Formula	Symmetry	Case	Functional	Remark	Result
orthorhombic Al2Ti5Mg	Cmmm	-	DFT (PBEsol)	-	longitudinal speed of sound in a polycrystal 6.629 km/s; transverse speed of sound in a polycrystal 3.616 km/s; elastic Debye temperature 470.5 K
TaCuGaAl	Pmmm	-	r2SCAN meta-GGA	-	phonon-limited resistivity at 300 K 8 μΩ cm
tetragonal ordered Ba0.5Ca0.5In0.25Ga0.75Al	I4mm	-	r2SCAN meta-GGA	-	elastic constant C33 38.80 GPa; elastic constant C44 24.10 GPa; Poisson's ratio (Hill average) 0.221; longitudinal speed of sound in a polycrystal 3.975 km/s; transverse speed of sound in a polycrystal 2.379 km/s; elastic Debye temperature 263.4 K
trigonal ordered Sc0.125In0.75Ga0.125N	P3m1	-	PET-OMAD-S (machine-learned potential)	-	lowest optical phonon at the zone centre (negative if imaginary) 35.99 cm⁻¹; mean lattice thermal conductivity at 300 K 40.81 W/(m K); lattice thermal conductivity across the c axis at 300 K 49.54 W/(m K); lattice thermal conductivity along the c axis at 300 K 23.34 W/(m K); mean lattice thermal conductivity at 300 K with a single isotope of each element 41.20 W/(m K)
monoclinic ZnAgRbS2	C2/c	-	BEEF-vdW	-	hole mass (harmonic mean over directions) 0.407 m_e
tetragonal Al2GaBN4	I-4	-	DFT (PBEsol)	-	calculated band gap 3.0 eV
rhombohedral CoRu3Nb2	R-3m	-	HSE06 hybrid DFT	-	elastic constant C33 466.5 GPa; elastic constant C44 106.2 GPa; Poisson's ratio (Hill average) 0.337; longitudinal speed of sound in a polycrystal 6.331 km/s; transverse speed of sound in a polycrystal 3.140 km/s; elastic Debye temperature 431.3 K
monoclinic SrP4	P2_1/c	-	r2SCAN+D4	-	hole mass (harmonic mean over directions) 0.454 m_e
YCu3P	P4mm	-	PBEsol+SOC	doubtful: it includes the strain energy of another functional's geometry	formation energy -0.5 eV per atom
InGa2Al3As6	P3m1	-	optB88-vdW	-	formation energy -0.4 eV per atom
AlSiP	P3m1	-1.5% biaxial strain in the (0001) plane	r2SCAN meta-GGA	-	lattice constant a 3.802 Å; lattice constant c 9.586 Å; density 2.381 g/cm³; mean distance to the nearest neighbour 2.325 Å; shortest distance from Si to its first shell of neighbours 2.284 Å; longest distance from Si to its first shell of neighbours 2.474 Å
cubic GaRh2V	Fm-3m	-	r2SCAN meta-GGA	-	calculated band gap 0.0 eV
cubic InPtZrLi	F-43m	-	vdW-DF3-opt2	-	lowest optical phonon at the zone centre (negative if imaginary) 144.8 cm⁻¹
Ga2AlBAs4	P3m1	-	HSE06 hybrid DFT	-	electron effective mass 0.13 electron masses
Mn3BiI3	Pm	-	r2SCAN meta-GGA	not the ground state; doubtful: it relaxed to a cell whose proportions differ from the given one's by over 8%	formation energy -0.5 eV per atom
rhombohedral HfSnO3	R3m	-	DFT (PBEsol)	-	hole mass (harmonic mean over directions) 0.845 m_e; shear modulus (Hill average) 57.47 GPa; Young's modulus (Hill average) 150.8 GPa; elastic constant C11 250.9 GPa; elastic constant C12 125.0 GPa